r2SCAN gives an O atom (bonded to 3 In and 1 Ga; 2.89 Å from the defect) at an O vacancy (charge 0; the missing O was bonded to 2 In, 1 Ga and 1 Zn; nearest metals In at 1.7 Å, Zn at 1.9 Å, In at 2.5 Å, Ga at 2.6 Å and Zn at 3.5 Å) in a-InGaZnO (In:Ga:Zn = 4:2:3) (remark: not checked against measurements; a learned potential made the glass; it may ionize in a larger cell; with the core hole its sign may differ) an O 1s BE shift (initial state only) vs. mean O BE of the defect-free film of 0.20 eV and an initial-state O 1s core-level binding energy shift relative to the same atom in the defect-free structure of -0.18 eV.
r2SCAN predicts that an O atom (bonded to 3 In and 1 Ga; 3.19 Å from the defect) at interstitial H (charge -1; as H on metal; nearest metals In at 1.8 Å, Ga at 2.0 Å, Ga at 2.6 Å, Zn at 2.8 Å and In at 3.4 Å) in a-InGaZnO (In:Ga:Zn = 5:1:3) (remark: not checked against measurements; a learned potential made the glass; usually not the lowest form at this charge; without the cell's charged background, about 0.2 eV higher per unit of positive charge; with the core hole its sign may differ) has an O 1s BE shift (initial state only) vs. mean O BE of the defect-free film of -0.15 eV and an initial-state O 1s core-level binding energy shift relative to the same atom in the defect-free structure of 0.16 eV.
r2SCAN predicts that an O atom (bonded to 1 In, 1 Ga and 1 Zn; 3.30 Å from the defect) at an O vacancy holding two H (charge +2; as one H on metal and a hydroxyl; the missing O was bonded to 1 In, 1 Ga and 2 Zn; nearest metals Ga at 1.8 Å, In at 2.1 Å, Zn at 2.4 Å, Zn at 2.5 Å and In at 3.5 Å) in a-InGaZnO4 (cooling rate 270 K/ps) (remark: not checked against measurements; a learned potential made the glass; without the cell's charged background, about 0.2 eV higher per unit of positive charge; with the core hole its sign may differ) has an O 1s BE shift (initial state only) vs. mean O BE of the defect-free film of 0.58 eV and an initial-state O 1s core-level binding energy shift relative to the same atom in the defect-free structure of 0.22 eV.
r2SCAN predicts that an O atom (bonded to 1 Ga and 3 Zn; to 2 Ga and 2 Zn without the defect; 2.61 Å from the defect) at an O vacancy (charge 0; the missing O was bonded to 1 In, 1 Ga and 2 Zn; nearest metals Ga at 1.7 Å, In at 1.9 Å, Zn at 2.0 Å, Zn at 2.6 Å and Ga at 2.8 Å) in amorphous In-Ga-Zn oxide (In:Ga:Zn = 2:1:3) (remark: not checked against measurements; a learned potential made the glass; it may ionize in a larger cell; with the core hole its sign may differ) has an O 1s BE shift (initial state only) vs. mean O BE of the defect-free film of -0.03 eV and an initial-state O 1s core-level binding energy shift relative to the same atom in the defect-free structure of -0.46 eV.
r2SCAN predicts that an O atom (bonded to 2 In and 1 Zn; 3.38 Å from the defect) at interstitial H (charge -1; as H on metal; nearest metals Ga at 1.6 Å, In at 2.5 Å, Zn at 3.3 Å, Zn at 3.3 Å and In at 3.3 Å) in a-InGaZnO (In:Ga:Zn = 2:2:1) (remark: not checked against measurements; a learned potential made the glass; usually not the lowest form at this charge; without the cell's charged background, about 0.2 eV higher per unit of positive charge; with the core hole its sign may differ) has an O 1s BE shift (initial state only) vs. mean O BE of the defect-free film of -0.59 eV and an initial-state O 1s core-level binding energy shift relative to the same atom in the defect-free structure of 0.07 eV.
r2SCAN gives an O atom (bonded to 3 In and 1 Zn; 3.92 Å from the defect) at interstitial H (charge +1; as a hydroxyl; nearest metals Zn at 2.4 Å, In at 2.5 Å, In at 2.7 Å, Ga at 3.0 Å and In at 3.0 Å) in amorphous In-Ga-Zn oxide (In:Ga:Zn = 3:1:2) (remark: not checked against measurements; a learned potential made the glass; without the cell's charged background, about 0.2 eV higher per unit of positive charge; with the core hole its sign may differ) an O 1s BE shift (initial state only) vs. mean O BE of the defect-free film of 0.16 eV and an initial-state O 1s core-level binding energy shift relative to the same atom in the defect-free structure of 0.09 eV.
r2SCAN predicts that an O atom (bonded to 4 Zn; 3.93 Å from the defect) at interstitial H (charge +1; as a hydroxyl; nearest metals Zn at 2.5 Å, Zn at 2.5 Å, Zn at 2.6 Å, Zn at 2.7 Å and Zn at 2.8 Å) in amorphous oxide of In and Zn in the atomic ratio 1:5 (remark: not checked against measurements; a learned potential made the glass; includes a lasting rearrangement of the glass; without the cell's charged background, about 0.2 eV higher per unit of positive charge; with the core hole its sign may differ) has an O 1s BE shift (initial state only) vs. mean O BE of the defect-free film of -0.53 eV and an initial-state O 1s core-level binding energy shift relative to the same atom in the defect-free structure of 0.01 eV.
r2SCAN gives an O atom (bonded to 3 Ga; 3.74 Å from the defect) at interstitial H (charge -1; as a hydroxyl; nearest metals Ga at 2.4 Å, Ga at 2.6 Å, Ga at 2.6 Å, Ga at 2.8 Å and Zn at 2.8 Å) in amorphous oxide of Ga and Zn in the atomic ratio 5:1 (remark: not checked against measurements; a learned potential made the glass; it may ionize in a larger cell; metals trap two of the electrons, and in HSE06 such forms are almost never as stable as charge +1; includes a lasting rearrangement of the glass; without the cell's charged background, about 0.2 eV higher per unit of positive charge; with the core hole its sign may differ) an O 1s BE shift (initial state only) vs. mean O BE of the defect-free film of 0.34 eV and an initial-state O 1s core-level binding energy shift relative to the same atom in the defect-free structure of 0.06 eV.
r2SCAN predicts that an O atom (bonded to 2 In and 1 Zn; 3.87 Å from the defect) at an O vacancy (charge 0; the missing O was bonded to 2 In, 1 Ga and 1 Zn; nearest metals Ga at 1.3 Å, In at 2.0 Å, In at 2.4 Å, Zn at 2.5 Å and In at 3.5 Å) in a-InGaZnO (In:Ga:Zn = 4:1:1) (remark: not checked against measurements; a learned potential made the glass; with the core hole its sign may differ) has an O 1s BE shift (initial state only) vs. mean O BE of the defect-free film of -0.09 eV and an initial-state O 1s core-level binding energy shift relative to the same atom in the defect-free structure of -0.19 eV.
r2SCAN gives an O atom (bonded to 4 In; 2.99 Å from the defect) at interstitial H (charge -1; as H on metal; nearest metals In at 1.9 Å, In at 1.9 Å, In at 2.6 Å, In at 2.6 Å and In at 3.8 Å) in am-In2O3 (remark: not checked against measurements; a learned potential made the glass; usually not the lowest form at this charge; without the cell's charged background, about 0.2 eV higher per unit of positive charge; with the core hole its sign may differ) an O 1s BE shift (initial state only) vs. mean O BE of the defect-free film of 0.12 eV and an initial-state O 1s core-level binding energy shift relative to the same atom in the defect-free structure of 0.04 eV.
r2SCAN gives an O atom (bonded to 2 In and 1 Ga; 2.04 Å from the defect) at interstitial H (charge -1; as a hydroxyl; nearest metals Ga at 2.4 Å, In at 2.5 Å, In at 2.6 Å, Zn at 2.7 Å and In at 3.0 Å) in a-InGaZnO (In:Ga:Zn = 2:1:1) (remark: not checked against measurements; a learned potential made the glass; it may ionize in a larger cell; metals trap two of the electrons, and in HSE06 such forms are almost never as stable as charge +1; without the cell's charged background, about 0.2 eV higher per unit of positive charge; with the core hole its sign may differ) an O 1s BE shift (initial state only) vs. mean O BE of the defect-free film of -0.20 eV and an initial-state O 1s core-level binding energy shift relative to the same atom in the defect-free structure of -0.36 eV.
r2SCAN gives an O atom (bonded to 1 In and 2 Ga; 3.45 Å from the defect) at interstitial H (charge -1; as H on metal; nearest metals In at 1.8 Å, In at 2.0 Å, Ga at 2.8 Å, In at 3.0 Å and Ga at 3.7 Å) in amorphous oxide of In and Ga in the atomic ratio 3:1 (remark: not checked against measurements; a learned potential made the glass; usually not the lowest form at this charge; without the cell's charged background, about 0.2 eV higher per unit of positive charge; with the core hole its sign may differ) an O 1s BE shift (initial state only) vs. mean O BE of the defect-free film of -0.37 eV and an initial-state O 1s core-level binding energy shift relative to the same atom in the defect-free structure of -0.17 eV.
r2SCAN gives an O atom (bonded to 4 In; to 3 In without the defect; 3.36 Å from the defect) at an O vacancy (charge +2; the missing O was bonded to 3 In and 1 Ga; nearest metals Ga at 2.1 Å, In at 2.2 Å, In at 2.6 Å, In at 2.6 Å and Ga at 3.3 Å) in amorphous oxide of In and Ga in the atomic ratio 2:1 (remark: not checked against measurements; a learned potential made the glass; without the cell's charged background, about 0.2 eV higher per unit of positive charge; with the core hole its sign may differ) an O 1s BE shift (initial state only) vs. mean O BE of the defect-free film of 0.78 eV and an initial-state O 1s core-level binding energy shift relative to the same atom in the defect-free structure of 0.47 eV.
r2SCAN gives an O atom (bonded to 1 Ga and 2 Zn; to 1 Ga and 3 Zn without the defect; 2.60 Å from the defect) at interstitial H (charge +1; as a hydroxyl; nearest metals Zn at 2.4 Å, Zn at 2.5 Å, Zn at 2.6 Å, Zn at 2.8 Å and Zn at 2.9 Å) in a-InGaZnO (In:Ga:Zn = 1:3:6) (remark: not checked against measurements; a learned potential made the glass; includes a lasting rearrangement of the glass; without the cell's charged background, about 0.2 eV higher per unit of positive charge; with the core hole its sign may differ) an O 1s BE shift (initial state only) vs. mean O BE of the defect-free film of 0.06 eV and an initial-state O 1s core-level binding energy shift relative to the same atom in the defect-free structure of -0.09 eV.
r2SCAN predicts that an O atom (bonded to 2 In and 2 Zn; 3.47 Å from the defect) at an O vacancy (charge 0; the missing O was bonded to 2 In and 2 Zn; nearest metals Zn at 1.8 Å, In at 1.9 Å, Zn at 2.2 Å, In at 2.5 Å and In at 2.9 Å) in amorphous In-Ga-Zn oxide (In:Ga:Zn = 2:1:2) (remark: not checked against measurements; a learned potential made the glass; it may ionize in a larger cell; with the core hole its sign may differ) has an O 1s BE shift (initial state only) vs. mean O BE of the defect-free film of -0.21 eV and an initial-state O 1s core-level binding energy shift relative to the same atom in the defect-free structure of -0.24 eV.
r2SCAN gives an O atom (bonded to 1 In, 1 Ga and 1 Zn; to 2 In, 1 Ga and 1 Zn without the defect; 2.34 Å from the defect) at an O vacancy holding one H (charge +1; as H on metal; the missing O was bonded to 3 In and 1 Ga; nearest metals Ga at 2.1 Å, In at 2.2 Å, In at 2.3 Å, In at 2.6 Å and Zn at 3.6 Å) in amorphous In-Ga-Zn oxide (In:Ga:Zn = 3:2:1) (remark: not checked against measurements; a learned potential made the glass; without the cell's charged background, about 0.2 eV higher per unit of positive charge; with the core hole its sign may differ) an O 1s BE shift (initial state only) vs. mean O BE of the defect-free film of -0.21 eV and an initial-state O 1s core-level binding energy shift relative to the same atom in the defect-free structure of 0.17 eV.
r2SCAN predicts that an O atom (bonded to 3 In and 1 Zn; 3.16 Å from the defect) at an O vacancy (charge +2; the missing O was bonded to 2 In and 1 Zn; nearest metals In at 2.6 Å, In at 2.6 Å, Zn at 2.9 Å, Ga at 3.1 Å and In at 3.5 Å) in a-InGaZnO (In:Ga:Zn = 3:1:1) (remark: not checked against measurements; a learned potential made the glass; includes a lasting rearrangement of the glass; without the cell's charged background, about 0.2 eV higher per unit of positive charge; with the core hole its sign may differ) has an O 1s BE shift (initial state only) vs. mean O BE of the defect-free film of 0.34 eV and an initial-state O 1s core-level binding energy shift relative to the same atom in the defect-free structure of -0.03 eV.
r2SCAN gives an O atom (bonded to 3 In; 3.02 Å from the defect) at an O vacancy holding two H (charge 0; as two H on metals; the missing O was bonded to 1 In, 1 Ga and 1 Zn; nearest metals Zn at 1.9 Å, Ga at 1.9 Å, In at 2.3 Å, Zn at 3.4 Å and Zn at 3.5 Å) in a-InGaZnO (In:Ga:Zn = 5:1:6) (remark: not checked against measurements; a learned potential made the glass; with the core hole its sign may differ) an O 1s BE shift (initial state only) vs. mean O BE of the defect-free film of -0.44 eV and an initial-state O 1s core-level binding energy shift relative to the same atom in the defect-free structure of -0.17 eV.
r2SCAN gives an O atom (bonded to 2 Ga and 2 Zn; 3.34 Å from the defect) at an O vacancy (charge +2; the missing O was bonded to 1 In, 1 Ga and 2 Zn; nearest metals In at 2.4 Å, Zn at 2.5 Å, Zn at 2.8 Å, Ga at 3.0 Å and Ga at 3.3 Å) in a-InGaZnO (In:Ga:Zn = 1:3:2) (remark: not checked against measurements; a learned potential made the glass; without the cell's charged background, about 0.2 eV higher per unit of positive charge; with the core hole its sign may differ) an O 1s BE shift (initial state only) vs. mean O BE of the defect-free film of 0.66 eV and an initial-state O 1s core-level binding energy shift relative to the same atom in the defect-free structure of -0.11 eV.
r2SCAN gives an O atom (bonded to 1 In, 2 Ga and 1 Zn; 3.80 Å from the defect) at an O vacancy (charge 0; the missing O was bonded to 1 In, 1 Ga and 1 Zn; nearest metals Ga at 1.6 Å, Zn at 1.8 Å, In at 2.0 Å, Zn at 3.4 Å and Ga at 3.5 Å) in a-InGaZnO (In:Ga:Zn = 1:2:1) (remark: not checked against measurements; a learned potential made the glass; with the core hole its sign may differ) an O 1s BE shift (initial state only) vs. mean O BE of the defect-free film of -0.19 eV and an initial-state O 1s core-level binding energy shift relative to the same atom in the defect-free structure of -0.10 eV.
r2SCAN predicts that an O atom (neighbours Ga at 1.83 Å (which has 4 O), Ga at 1.84 Å (4 O), Ga at 1.86 Å (4 O); 2.45 Å from the defect) at an O vacancy holding one H (charge +1; as H on metal; the missing O was bonded to 3 Ga; nearest metals Ga at 1.8 Å, Ga at 1.8 Å, Ga at 2.6 Å, Ga at 3.1 Å and Ga at 3.4 Å) in am-Ga2O3 (remark: not checked against measurements; a learned potential made the glass; without the cell's charged background, about 0.2 eV higher per unit of positive charge; with the core hole its sign may differ) has an O 1s BE shift (initial state only) vs. mean O BE of the defect-free film of 0.55 eV and an initial-state O 1s core-level binding energy shift relative to the same atom in the defect-free structure of 0.57 eV.
r2SCAN gives an O atom (of a hydroxyl; neighbours Zn at 2.00 Å (which has 4 O), Zn at 2.06 Å (4 O), Zn at 2.08 Å (4 O); H at 0.970 Å; 0.97 Å from the defect) at interstitial H (charge -1; as a hydroxyl; nearest metals Zn at 2.4 Å, Ga at 2.5 Å, Zn at 2.5 Å, Zn at 2.5 Å and Ga at 3.0 Å) in amorphous oxide of Ga and Zn in the atomic ratio 1:2 (remark: not checked against measurements; a learned potential made the glass; metals trap two of the electrons, and in HSE06 such forms are almost never as stable as charge +1; without the cell's charged background, about 0.2 eV higher per unit of positive charge; with the core hole its sign may differ) an O 1s BE shift (initial state only) vs. mean O BE of the defect-free film of 0.92 eV and an initial-state O 1s core-level binding energy shift relative to the same atom in the defect-free structure of 0.76 eV.
r2SCAN gives an O atom (bonded to 2 In and 2 Zn; 3.34 Å from the defect) at an O vacancy (charge 0; the missing O was bonded to 3 In and 1 Zn; nearest metals In at 2.0 Å, In at 2.0 Å, In at 2.7 Å, Zn at 2.7 Å and Zn at 2.9 Å) in amorphous oxide of In and Zn in the atomic ratio 1:3 (remark: not checked against measurements; a learned potential made the glass; it may ionize in a larger cell; with the core hole its sign may differ) an O 1s BE shift (initial state only) vs. mean O BE of the defect-free film of 0.42 eV and an initial-state O 1s core-level binding energy shift relative to the same atom in the defect-free structure of -0.04 eV.